Calculated properties

GaGeAsS (P3m1), at 600 K; r2SCAN+rVV10; phonon frequency at which cumulative κ_lat reaches 50% of the total 64 cm⁻¹; phonon frequency at which cumulative κ_lat reaches 90% of the total 122 cm⁻¹